First-principles data

## hexagonal GaBNAs [P6̄m2, no. 187]
DFT-LDA results
formation energy: 0.13 eV/atom

## cubic WBaF₆ [Fm3̄m, no. 225]
SCAN results
formation energy: -3.01 eV/atom

## cubic Hg₂AgAu [Fm3̄m, no. 225]
DFT (PBE) results
formation energy: 0.09 eV/atom

## orthorhombic Na₄SbVAs₄ [I222, no. 23]
DFT (PBE) results
formation energy: -0.34 eV/atom